rev-vdW-DF2 run on hydroxylated α-cristobalite SiO₂(101) (single silanols, 4.9 OH/nm²), band of the antisymmetric Si-O stretch of O bonded to two Si (one mode per cell) at the reacting site before the step O-SiMe3* + SiH2Cl2 → O-SiH2Cl* + SiMe3Cl (earlier: SiMe3(NMe2) binds at O-H and loses NMe2 as HNMe2), simulation cell of 1.6 nm² (remark: such values missed their lab check in r2SCAN+rVV10) finished: harmonic frequency = 1041 1/cm